First-principles data

| Formula | Symmetry | Method | Result |
|---|---|---|---|
| Lu3ScC2F4 | #8 | HSE06 hybrid DFT | Sc–neighbour distance averaged over the 6 closest atoms 2.294 Å; Lu–neighbour distance averaged over the 6 closest atoms 2.367 Å |
| ScInGa2O6 | #44 | HSE06 hybrid DFT | Sc–neighbour distance averaged over the 6 closest atoms 2.141 Å |
| YSc2InN4 | #10 | HSE06 hybrid DFT | Sc–neighbour distance averaged over the 6 closest atoms 2.272 Å |
| YScAlInN4 | P2/m | HSE06 hybrid DFT | Sc–neighbour distance averaged over the 6 closest atoms 2.231 Å; Al–neighbour distance averaged over the 6 closest atoms 2.161 Å |